* Cd3Pb3S2Se4 (space group P3m1): N12 ΔE_f -0.39 eV per atom
* Hf6PdSn (space group P3): PET-OMAD-S (machine-learned potential) ΔE_f -0.28 eV per atom